1. Co [P6_3/mmc], freestanding 0.79-nm-thick (0001)-oriented thin film, 4 layers of atoms, upper face decorated with ordered hydrogen adatoms at an areal density of 9.6 nm⁻²: RPBE on rescaled PBEsol geometries max. site magnetic moment 1.77 μB, minimum local magnetic moment (negative if antiparallel to the largest) -0.01 μB, summed site magnetic moments Σm_i per 9-atom cell 13.62 μB
2. hydrolysis of the Si–N bond in the SiCN cluster model SiF3-N(CH3)2 by H2O in aqueous solution, in pure water, 3 extra waters treated explicitly, associative pathway other than the most favorable one found: LC-ωPBE-D3(BJ)/SMD//B3LYP-D4 (remark: this method missed its lab check; a structure keeps a stray imaginary mode; ωB97M-V's Si-N barriers are far below those from measured etch rates) activation free energy at 25 °C (largest rise from the reactants or any earlier minimum) 51.8 kJ/mol
3. HfO2 [Pca21], Zr on Hf's site next to interstitial O, charge +1, spin 1/2, about C1 symmetry, nucleus: O with 2 Hf at 2.04 to 2.15 Å and 1 Zr at 2.18 Å, 2.44 Å from the atom with the most spin: r2SCAN on HSE06 geometries (remark: this charge is never the stable one; the electron may be partly the host's own; in a test radical the isotropic part was over 25% off the all-electron value) isotropic part of the ¹⁷O hyperfine tensor -8.48 MHz, anisotropic ¹⁷O hyperfine coupling constant b (A∥ = a + 2b) -10.8 MHz
4. aqueous conversion of [AsO(C6H4O2)]⁻ (trigonal pyramidal, singlet, ligand bound by 2 phenolic O) to [As(C6H4O2)(OH)2]⁻ (seesaw, singlet, ligand bound by 2 phenolic O), balanced by liquid water; ligand, in any protonation state: catecholate: LC-ωPBE-D3(BJ)/SMD//B3LYP-D4 with no outer waters (remark: not checked against measurements) standard Gibbs free energy change at 25 °C 20.3 kJ/mol
5. amorphous indium gallium oxide with an atomic In:Ga ratio of 1:2, Ga atom (neighbours O at 1.83, 1.84 and 1.86 Å; nearest metal Ga at 3.11 Å; 2.56 Å from the defect) with the most spin in its sphere at an O vacancy holding one H (charge 0; as H on metal; the missing O was bonded to 3 Ga; nearest metals Ga at 1.6 Å, Ga at 2.2 Å, Ga at 2.6 Å, Ga at 2.8 Å and Ga at 3.1 Å): LAK on r2SCAN geometries (remark: a learned potential made the glass; this form is never the stable one in HSE06) s contribution to the local spin moment in the PAW sphere 0.074 electrons, atomic p spin population (PAW sphere) 0.083 electrons, local d spin magnetization in the PAW sphere 0.008 electrons
6. deposition of Ti5Si3(s) from 5 Ti(N(CH3)2)4(g) and 9 SiH2I2(g) with release of 6 SiHI3(g), 20 CH3NCH2(g) and 16 H2(g): ωB97M-V with measured sublimation enthalpies and rev-vdW-DF2's formation energy of the solid (remark: this method missed its lab check) ΔHr at 298 K 20.10 eV
7. Sb/Al(111) (single adatom, B step, triangular microfacet): RPBE (remark: the same calculation in r2SCAN+rVV10 missed its lab check on barriers) upper-terrace diffusion barrier (hopping) 0.204 eV, Ea for hopping along the step foot 0.482 eV, descent saddle-point energy for the hop mechanism, relative to the upper-edge adsorption site 0.388 eV, step-edge (Ehrlich–Schwoebel) barrier for interlayer hopping, descent saddle minus terrace saddle -0.004 eV
8. Zn-doped γ-InSe (space group R3m), 2% Zn on the In sublattice, 3.4×10²⁰ cm⁻³, bulk, neutral dopants in a periodic supercell, site with 3 Se and 1 In neighbors below the layer midplane (along z), pristine r2SCAN+rVV10 lattice constants, 3m site symmetry, SOC neglected: r2SCAN on r2SCAN+rVV10 geometries (remark: the same calculation in HSE06 missed its lab check; another form is close in energy, and other methods may prefer it) optical band gap widening 0.414 eV, m*h,opt 0.499 m₀, Drude plasma frequency 0.969 eV
9. α-quartz SiO2 [P3_221], (Ge_Si + H_i) complex, spin state with total moment 1 μB for defect charge 0 and 0 μB for defect charge -1: HISS (remark: it has rearranged away from the named sites; one charge is never the lowest (negative U); such values missed their lab check) E_rel (q = 0, from the q = -1 geometry) 1.70 eV, Huang-Rhys parameter for charge state 0, from the relaxed geometry of charge state -1 46, effective phonon energy at charge 0, 0/-1 configuration coordinate 32 meV, E_rel (q = -1, from the q = 0 geometry) 1.99 eV, Huang-Rhys parameter for charge state -1, from the relaxed geometry of charge state 0 52, effective phonon energy at charge -1, 0/-1 configuration coordinate 34 meV
10. 2H-phase WSe2 (P63/mmc) with 2.08% C-for-Se substitution (dopant concentration 6.7×10²⁰ cm⁻³), bulk layered compound, periodic impurities in the neutral charge state, lattice vectors from r2SCAN+rVV10 before doping, SOC off: LAK on r2SCAN+rVV10 geometries (remark: not checked against measurements; the valence band edge is ill-defined) shift of the lowest VBM sublevel (doped − undoped) -0.202 eV, spectral weight of the lowest sublevel of the split valence band edge 71 %, change in energy with doping of the next-to-lowest level arising from valence band edge splitting 0.597 eV, weight of the second-lowest split VBM level in the spectral function 23 %
11. interstitial Cu near the interface of amorphous Al2O3 on amorphous InGaZn4O7, 1.8 Å into the amorphous Al2O3 from interface 1, bonded to 4 O at charge +3, bonded to 4 O at charge +1: HSE06 hybrid DFT (remark: one site in one model; the glass itself may hold the carrier; not converged with the cell's size; this method missed its lab check) Et − Ev (+3/+2), a-InGaZn4O7 0.23 eV, energy from the +3/+2 transition level up to the amorphous InGaZn4O7 CBM 2.24 eV, Et − Ev (+3/+2), a-Al2O3 0.19 eV, energy from the +3/+2 transition level up to the amorphous Al2O3 CBM 5.25 eV
12. reaction CH3OH* → CH3* + OH* on Ir(211) precovered with 1.6 hfac per nm², 1.82 nm² cell, hfac: hexafluoroacetylacetonate: optB88-vdW//rev-vdW-DF2 (remark: the same calculation in rev-vdW-DF2 missed its lab check on clean surfaces' barriers) activation energy (Ea) relative to the adsorbed reactant state 1.65 eV, reverse activation energy relative to the separately adsorbed products 2.20 eV
13. SiHCl2 adsorbed on silicon-terminated CoSi2(111) with a precoverage of 3.4 ethylcyclopentadienyl per nm², lateral cell area: 1.49 nm²: rev-vdW-DF2 (remark: the layer has a lower arrangement that the search missed) Bader charge on the adsorbate (net) -0.27 e, change in surface work function after adsorption 0.46 eV, highest harmonic wavenumber of the adsorbate 2195 cm-1
14. amorphous In-Zn oxide (In:Zn = 1:3), O atom (bonded to 1 In and 3 Zn; 3.68 Å from the defect) at interstitial H (charge +1; as a hydroxyl; nearest metals Zn at 2.3 Å, Zn at 2.5 Å, In at 2.6 Å, In at 2.9 Å and Zn at 2.9 Å): r2SCAN meta-GGA (remark: not checked against measurements; a learned potential made the glass; includes a lasting rearrangement of the glass; without the cell's charged background, about 0.2 eV higher per unit of positive charge; with the core hole its sign may differ) initial-state contribution to the O 1s binding energy shift from the average over O atoms in the defect-free film 0.15 eV, initial-state O 1s core-level shift (CLS) from the same atom's binding energy in the pristine structure 0.18 eV
15. unpassivated clean GaSb(110) surface, reaction PH3(g) → PH2* + H* (dissociative adsorption; PH2 goes to the Ga atom and H to the Sb atom) at two bonded surface atoms (bare Ga and bare Sb), lateral cell area of 1.58 nm²: RPBE//r2SCAN+rVV10 (remark: not checked against measurements) E_ads of the unreacted molecule (negative = bound) -0.19 eV, reaction energy with the separated reactants as the zero of energy, to the product 0.51 eV, reaction energy relative to the separated reactants, product at the best site found 0.17 eV
16. clean m-ZrO2(-111), F atom (bonded to C, and to Zr of the surface; F-C 1.49 Å, F-surface Zr 2.51 Å) of intact adsorbed hexafluorobutadiene, θ = 0.75 nm⁻²: r2SCAN ΔSCF on r2SCAN+rVV10 geometries (remark: its lab check passed, but had no case like this; at best metastable, as a reacted form is lower) binding energy Eb of the fluorine 1s level with respect to the vacuum level of the surface without adsorbates (calibrated to one measured line) 690.66 eV